compound	case	theory	remark	formation energy spread (1σ) over sites at charge +2 [eV]
O vacancy in a-InGaZnO4 (quench rate 3 K/ps)	EF at the CBM, referenced to ½O2	r2SCAN meta-GGA	a learned potential made the glass; not checked against measurements	0.78